First-principles data

Formula, Space group, Case, Functional, Remark, Principal component of A(⁶¹Ni) with the smallest absolute value [MHz], ⁶¹Ni principal hyperfine coupling constant of intermediate magnitude [MHz], ⁶¹Ni A-tensor principal value of greatest magnitude [MHz], Core-electron contribution to the isotropic hyperfine constant A_iso of nickel-61 [MHz]
rutile GeO2, P42/mnm, "Ni on Ge's site, charge -1, spin 1/2, about D2h symmetry, nucleus: Ni with 6 O at 1.88 to 2.00 Å, part of the defect and with the most spin", HSE, "transition-metal guests' couplings missed their lab check; much of the isotropic part may be the PAW potential's error; the orbital term is left out, and may be large", -97.4, 122, 144, 89.5